DFT results

| Formula | Space group | System | Method | Remark | Result |
|---|---|---|---|---|---|
| IrNiSi$_{2}$ | No. 31 | (100) surface, 3.5 Å thick layer | r²SCAN | - | density of electronic states g(E) within roughly 0.2 eV on either side of the Fermi level 0.680 states/eV per atom |
| HfZrO4 | P21/m | (001) surface, 7.1 Å film | HSE06@PBE | doubtful: the cells may differ in a second way, such as a distortion that only some of them made, so their differences needn't come from the stated change | electron affinity χ 1.57 eV |